Simulation summary

We ran r2SCAN+rVV10 on the etch step (*O)3SiF + FNO(g) → (*O)2SiF2 + *ONO (FNO breaking the Si-O back bond) on (101)-oriented SiO2 in the alpha-cristobalite phase with 4.9 surface F atoms per nm² (lateral cell size: 1.63 nm²) and found that its E_HOMO (slab, before reaction, vs. vacuum) is -9.39 eV, its E_LUMO (slab, before reaction, vs. vacuum) is -2.32 eV and its change in surface-normal dipole per cell with products adsorbed vs. the pre-reaction surface (outward positive) is 0.28 e Å.
We ran r2SCAN on an In atom (with a share of the trapped electrons; neighbours O at 2.10, 2.17 and 2.28 Å; nearest metal Ga at 2.66 Å; 1.72 Å from the defect) at an O vacancy holding one H (charge -1; as H on metal; the missing O was bonded to 1 In, 2 Ga and 1 Zn; nearest metals Ga at 1.3 Å, In at 1.7 Å, Zn at 2.7 Å, Ga at 3.1 Å and Zn at 3.3 Å) in amorphous mixed oxide of indium, gallium and zinc in the atomic proportions 2:1:3 (remark: a learned potential made the glass; metals trap two of the electrons, and in HSE06 such forms are almost never as stable as charge +1) and found that its change in s-orbital occupation in the atomic sphere relative to the same atom in the defect-free structure is 0.15.
We ran ωB97M-V/C-PCM//B3LYP-D4 on Si-Si bond cleavage by aqueous HF in the SiH2(OH)-Si(SiH3)2GeH3 cluster model of SiGe (3 extra explicit H2O, [etchant] = 1 M, associative pathway) (remark: this method missed its lab check) and found that its ΔG of the reactant complex vs. separated reactants (25 °C) is 29.0 kJ/mol, its relative Gibbs free energy of TS1 (Si-F bond forming and 2 H transfers, 25 °C, separated reactants set to zero) is 66.1 kJ/mol, its Gibbs energy change from the separated reactants to the first intermediate (adduct) at 25 °C is 61.6 kJ/mol, its Gibbs energy change from the separated reactants to transition state 2 (Si–Si bond scission) at 25 °C is 64.3 kJ/mol, its ΔG of the second intermediate vs. separated reactants (bond broken, new group bound to the center, 25 °C) is 52.0 kJ/mol and its G(product complex) − G(separated reactants) at 25 °C is -75.4 kJ/mol.
We ran rev-vdW-DF2 on dissociation of adsorbed RuH2 into RuH* and H* on Al-terminated RuAl(100) (remark: this method missed its lab check) and found that its activation energy from the adsorbed reactant is 1.10 eV.
When an O atom (bonded to 3 Hf at 2.05 to 2.25 Å; 2.9 Å from the defect's centre; 4.3 Å into the amorphous HfO2 from the electrode's outer plane) at interstitial O (2.0 Å into the amorphous HfO2 from the electrode's outer plane) in a stack of a-HfO2/a-SiO2 MIM structure (TiN(001) electrodes, added O dose of 1.7 × 10¹⁴ atoms/cm²) is calculated with r2SCAN ΔSCF (remark: atoms' shifts narrowly missed their lab check; one small model of the interface; includes a wider rearrangement of the stack; atoms move off their sites; the shift's zero is unsure by a few tenths of an eV), the EB(O 1s) − ⟨EB⟩(O 1s in defect-free amorphous HfO2, 3–5.5 Å from the metal) is -0.29 eV.
When wurtzite AlN with Be on 8.33% of the cation sites and Si on 8.33% of the cation sites (stress-free, one quasi-random Al40Be4Si4N48 cell) is calculated with r2SCAN (remark: not checked against measurements), the a-axis lattice constant is 3.075 Å and the c is 4.929 Å.
When wurtzite AlN with Y on 33.3% of the cation sites ((0001) film at -2% biaxial strain, one quasi-random Al32Y16N48 cell, single domain) is calculated with PBEsol (remark: not checked against measurements), the e33 is 1.72 C/m2, the e31 is -0.90 C/m2, the e15 is -0.63 C/m2 and the effective piezoelectric stress coefficient e31,f of a clamped film is -1.82 C/m2.
When an isolated neutral Cr–Zn atom pair (lowest state found, referenced to the free atoms) is calculated with scalar-relativistic PBE0 (remark: not checked against measurements), the potential energy of interaction with the atoms 0.25 Å apart is 7773.8 eV, the potential energy of interaction with the atoms 0.3 Å apart is 5029.2 eV, the potential energy of interaction with the atoms 0.35 Å apart is 3438.5 eV, the potential energy of interaction with the atoms 0.4 Å apart is 2441.1 eV, the potential energy of interaction with the atoms 0.45 Å apart is 1687.5 eV and the potential energy of interaction with the atoms 0.5 Å apart is 1185.2 eV.
When the product complex of the gas-phase ligand exchange Ni(CH2CHCH2)Cp + SiH2Cl2 → NiCpCl + SiH2ClCH2CHCH2 (in the singlet electronic state) is calculated with PBE0-D3(BJ)//ωB97X-D3(BJ) (remark: not checked against measurements), the enthalpy at 298 K with respect to the infinitely separated reactants is -23.6 kJ/mol.
When an O atom (bonded to 3 In and 1 Zn; 3.67 Å from the defect) at an O vacancy (charge +2; the missing O was bonded to 3 In and 1 Zn; nearest metals In at 2.2 Å, Zn at 2.3 Å, In at 2.4 Å, In at 2.6 Å and Ga at 3.1 Å) in amorphous InGaZnO4 is calculated with r2SCAN (remark: not checked against measurements; a learned potential made the glass; without the cell's charged background, about 0.2 eV higher per unit of positive charge; with the core hole its sign may differ), the initial-state O 1s core-level binding energy shift relative to the O average in the defect-free film is 0.40 eV and the O 1s BE shift (initial state only, same atom, defective minus pristine) is 0.47 eV.
We ran r2SCAN+rVV10 on the reaction Al* + F* + SiBr4(g) → AlBr* + SiFBr3(g) at a top Al atom (originally bonded to 3 O and 3 F) on fluorinated α-Al2O3 (0001) surface with an F coverage of 15.3 nm⁻² (in-plane supercell area: 1.37 nm2) (remark: not checked against measurements) and found that its ΔE_uptake of the ligand is 0.89 eV.
We ran r2SCAN on V_O in rutile GeO2 in #136 (charge state +2) and found that its Bader charge on a single O atom at 3.9 Å from the defect centre is -1.31 e.
When a Si atom (bonded to 4 O at 1.59 to 1.63 Å; 2.7 Å from the defect's centre; 2.2 Å into the amorphous SiO2 from the interface) at an O vacancy (charge +2; 3.0 Å into the amorphous SiO2 from the interface) in a stack of amorphous SiO2 film on amorphous InGaZnO4 is calculated with PBEsol ΔSCF on HSE06 geometries (remark: atoms' shifts narrowly missed their lab check; one small model of the interface; includes a wider rearrangement of the stack; atoms move off their sites; the frozen core made Si's shifts 12% too large in test molecules), the final-state term of ΔEB(Si 2p) relative to the same atom in the defect-free model is 0.02 eV.
When a surface Ru atom (bonded to 9 Ru, and to Cl and Al of the adsorbate; level with the adsorbate-free surface's top heavy atom; one of 2 alike) beside intact adsorbed AlCl3 on uncovered (0001) face of ruthenium (surface coverage 0.99 nm⁻²) is calculated with r2SCAN+rVV10 (remark: at best metastable, as a reacted form is lower), the length of the shortest ruthenium–ruthenium bond is 2.59 Å, the Ru-Ru bond length (max) is 2.77 Å, the surface–adsorbate Ru–Cl bond length is 2.46 Å and the surface–adsorbate Ru–Al bond length is 2.91 Å.
When 1H-NbS2 monolayer, free-standing, with one top-side S point vacancy and one Au atom is calculated with RPBE on rev-vdW-DF2 geometries (remark: not checked against measurements), the crossing barrier from the upper face to the lower face, with the landed adatom as initial state is 3.09 eV and the penetration barrier from below, relative to the landing site is 3.09 eV.
When gaseous Mo(CO)(NO)⁻ (singlet, anion of: carbonyl(nitrosyl)molybdenum) is calculated with PBE0-D3(BJ)//ωB97X-D3(BJ) (remark: the triplet is spin-contaminated, so the true gap may differ much), the electronic energy difference (triplet minus singlet) is 0.21 eV.
We ran r2SCAN on Zn at the Σ5 symmetric tilt grain boundary on the (210) plane with [001] tilt axis in fcc Ir (replacing Ir at the most open boundary site, coverage of one solute atom per 0.83 nm²) (remark: this method missed its lab check) and found that its segregation energy ΔE_seg from a bulk Ir substitutional site (negative if bound) is -0.21 eV.
When the reaction AsH3(g) → AsH2* + H* (dissociative adsorption) at the two atoms of one dimer (bare Si and bare Si) on clean Si(001)-2×1, with one Sn atom in the nearest like top site that isn't bonded to the site (2.36 nm² cell) is calculated with transition-state theory on rev-vdW-DF2//r2SCAN+rVV10 (remark: r2SCAN+rVV10 missed its lab check on barriers), the log₁₀ of the rate of crossing the barrier from the gas, per free site, in s⁻¹, at p = 1 Torr and T = 400 °C is 3.8, the log₁₀ of the rate of crossing the barrier from the gas, per free site, in s⁻¹, at p = 1 Torr and T = 600 °C is 3.6, the log₁₀ of the rate of crossing the barrier from the gas, per free site, in s⁻¹, at p = 1 Torr and T = 800 °C is 3.4 and the log₁₀ of the rate of crossing the barrier from the gas, per free site, in s⁻¹, at p = 1 Torr and T = 1000 °C is 3.4.
When interstitial B at the Si-terminated CoSi2(111)/N-terminated WC-type TaN(0001) coincidence interface (one impurity atom per 0.86 nm², near-coincidence match of 7:12 surface cells, in-plane rotation 10.9°, misfit accommodated by straining TaN -2.2% and -2.2%) is calculated with PBEsol (remark: the same calculation in r2SCAN missed its lab check; an idealized interface, with no sites tried inside the TaN; a lower structure may exist; the clean interface may be only metastable; the conductor would break within itself first; the fracture surfaces are metastable), the Rice-Wang change in work of separation per solute atom, solute on the TaN fracture surface (negative if embrittling) is -1.48 eV.
We ran ωB97M-V//ωB97X-D3(BJ) on the gas-phase dissociation FeCl2(CO)2 → FeCl(CO)2 + Cl (remark: not checked against measurements; a ground state's spin is unsure) and found that its 0 K bond dissociation energy is 3.48 eV.
We ran PBEsol on wurtzite-structure AlN with 16.7% of its cation sites occupied by Y ((0001) film, εxx = εyy = +2%, single SQS cell (Al40Y8N48), lowest unconstrained switching pathway found, 48 f.u. switched) (remark: not checked against measurements) and found that its ΔEsw (switching barrier) is 56.2 meV per formula unit.
We ran optB88-vdW//rev-vdW-DF2 on CCHCHCO on W(110) (remark: the same calculation in rev-vdW-DF2 missed its lab check) and found that its formation energy referenced to gas-phase CH4, H2O and H2 is 2.38 eV.
When the reaction In(hfac)2* + F* + Hhfac(g) → In(hfac)3* + HF(g) at a top In atom (originally bonded to 6 F) on (01-12)-oriented InF3 surface (in-plane supercell area: 1.17 nm2) is calculated with HSE06-D3(BJ)//r2SCAN+rVV10 (remark: not checked against measurements; a state may be metastable; crowded by its periodic images), the ΔE_uptake of the ligand is 0.72 eV.
We ran PBE0-D3(BJ)//ωB97X-D3(BJ) on the IrBr2 + O channel of gas-phase IrOBr2 dissociation (remark: not checked against measurements) and found that its 0 K bond dissociation energy is 4.27 eV.